r²SCAN gives Si impurity at the Σ5 (210)[001] symmetric tilt grain boundary in face-centered cubic Rh (1 solute atom per 0.81 nm²) (remark: only its sign was checked against measurements; the host has moments that may be an artifact) a Rice-Wang ΔW_sep per solute, no solute migration to a better surface site after cleavage (< 0 embrittling) of 0.27 eV and a change in work of separation per unit area (solute left in its as-cleaved position) of 0.05 J/m².
RPBE predicts that interstitial B at the metastable form of the coincidence interface of tetragonal MoSi2(110) with O-terminated α-quartz SiO2(0001) (one impurity atom per 1.59 nm², near-coincidence match of 9:7 surface cells, in-plane rotation 19°, misfit accommodated by straining SiO2 4.4% and 4%) (remark: the same calculation in r2SCAN missed its lab check; an idealized interface, with no sites tried inside the SiO2; the partner has distorted; the clean interface may be only metastable; the conductor would break within itself first; the fracture surfaces are metastable; the bare oxygen-rich face may have a lower form) has an effect of solute on work of separation, per solute atom, Rice-Wang (positive = cohesion-enhancing, negative = embrittling), MoSi2-side fracture surface carrying the solute of -0.39 eV.
r²SCAN predicts that Au (fcc) sigma-7 (321)[-111] symmetric tilt grain boundary with Pb solute (1 solute atom per 0.95 nm²) (remark: only its sign was checked against measurements) has a Rice-Wang ΔW_sep per solute, no solute migration to a better surface site after cleavage (< 0 embrittling) of -0.69 eV and a change in work of separation per unit area (solute left in its as-cleaved position) of -0.12 J/m².
GGA-PBEsol gives aluminum at the coincidence interface joining Cu(111) to bcc Ta(110) (interfacial solute density of one atom per 0.78 nm², 14:10 surface cells in coincidence at 10.2°, tantalum layer strained by 3.1% and -2.7%) (remark: the same calculation in r2SCAN missed its lab check; an idealized interface, with no sites tried inside the Ta; the conductor would break within itself first) a solute-induced change in the work of separation per solute atom in the Rice-Wang model, solute on the Ta side after fracture (negative = embrittling) of 0.83 eV.
r2SCAN+rVV10 predicts that manganese at the coherent interface between copper (111) and bilayer hexagonal BN (one impurity atom per 0.66 nm², near-coincidence match of 1:1 surface cells, in-plane rotation 0°, misfit accommodated by straining BN 0.7% and 0.7%) (remark: the same calculation in r2SCAN missed its lab check; an idealized interface, with no sites tried inside the BN) has a solute-induced change in the work of separation per solute atom in the Rice-Wang model, solute on the Cu side after fracture (negative = embrittling) of -0.06 eV and a ΔW_sep (solute on the Cu fracture surface) of -0.01 J/m².
RPBE gives interstitial C at the coincidence interface of NiAl(110) with Ru(0001) (one solute atom per 0.93 nm², matched at 8:15 surface cells, rotated by 30°, Ru strained by -0.2% and -2.2%) (remark: the same calculation in r2SCAN missed its lab check; an idealized interface, with no sites tried inside the Ru; the conductor would break within itself first) an effect of solute on work of separation, per solute atom, Rice-Wang (positive = cohesion-enhancing, negative = embrittling), NiAl-side fracture surface carrying the solute of 0.37 eV.
RPBE predicts that P at the Mo(110)/TiN(001) coincidence interface (one impurity atom per 0.84 nm², near-coincidence match of 12:10 surface cells, in-plane rotation 26.2°, misfit accommodated by straining TiN -1.9% and -4.1%) (remark: the same calculation in r2SCAN missed its lab check; an idealized interface, with no sites tried inside the TiN; the fracture surfaces are metastable) has a solute-induced change in the work of separation per solute atom in the Rice-Wang model, solute on the Mo side after fracture (negative = embrittling) of -0.65 eV.
GGA-PBEsol predicts that sulfur at the Σ5 (001) twist grain boundary in body-centered cubic molybdenum (1 solute atom per 0.99 nm²) (remark: only its sign in r2SCAN was checked against measurements) has a Δ(2γ_int) per solute atom in the Rice-Wang model, solute at its most stable site on either fracture surface (negative = embrittling) of -2.19 eV.
r²SCAN gives the F interstitial at the coincidence-lattice interface between Al3Sc(111) and Ru(0001) (interfacial solute density of one atom per 0.87 nm², 3:13 surface cells in coincidence at 16.1°, ruthenium layer strained by 2.7% and 2.7%) (remark: this method missed its lab check; an idealized interface, with no sites tried inside the Ru; the conductor would break within itself first) a solute-induced change in the work of separation per solute atom in the Rice-Wang model, solute on the Ru side after fracture (negative = embrittling) of -0.36 eV and a ΔW_sep (solute on the Ru fracture surface) of -0.07 J/m².
rev-vdW-DF2 gives the Ru(0001)/double-layer graphene coincidence interface containing Co (one solute atom per 0.82 nm², matched at 13:16 surface cells, rotated by 13.9°, graphene strained by -1% and -1%) (remark: the same calculation in r2SCAN missed its lab check; an idealized interface, with no sites tried inside the graphene) a W_sep(with solute) − W_sep(clean) per solute atom (Rice-Wang, solute on the graphene fracture surface) of 4.27 eV.
r²SCAN predicts that interfacial Ni in the Ru(0001)/Ti-TiN(111) coincidence interface (Ti-terminated TiN) (one impurity atom per 1.01 nm², near-coincidence match of 16:13 surface cells, in-plane rotation 13.9°, misfit accommodated by straining TiN 0.3% and 0.3%) (remark: this method missed its lab check; an idealized interface, with no sites tried inside the TiN; the conductor would break within itself first) has a solute-induced change in the work of separation per solute atom in the Rice-Wang model, solute on the Ru side after fracture (negative = embrittling) of 0.18 eV and a ΔW_sep (solute on the Ru fracture surface) of 0.03 J/m².
GGA-PBEsol gives As-for-Si substitution at the Σ11 (113)[1-10] symmetric tilt grain boundary in cubic fluorite-type CoSi2 (1 solute atom per 0.94 nm²) (remark: not checked against measurements; the fracture surfaces are metastable) a Δ(2γ_int) per solute atom in the Rice-Wang model, solute at its most stable site on either fracture surface (negative = embrittling) of -1.42 eV.